Simulation summary

| Crystal | Symmetry | Case | Method | Remark | Bulk resistivity at room temperature [micro-ohm cm] |
|---|---|---|---|---|---|
| AlMo3W2 | P4/mmm, tetragonal | - | r²SCAN | - | 63.6 |
| GaNi2Y | R-3m, rhombohedral | - | PBEsol | - | 12.7 |
| CuPdTi6 | Pm-3, cubic | - | PBEsol | - | 65.8 |
| BaIn2 | Imma | - | r²SCAN | doubtful | 45.3 |
| CaMgPd2Zn | I-4m2, tetragonal | - | r²SCAN | - | 8.2 |
| Y4AsS3 | I4/mmm | on the lattice of Y4SbS3 | r²SCAN | - | 30.6 |
| GaNbPd6 | P4/mmm, tetragonal | - | PBEsol | - | 26.0 |
| AlCu2Ti | F-43m, cubic | using the TiCu2Ga cell parameters | PBEsol | - | 29.9 |
| Cu3Ge2Sc3Si | P-62m, hexagonal | - | r²SCAN | doubtful | 40.3 |
| AuCaCuLa | F-43m, cubic | - | r²SCAN | - | 29.7 |
| In2Ir | I4/mcm, tetragonal | - | PBEsol | - | 17.6 |
| RuPtP | F-43m | - | PBEsol | - | 4.8 |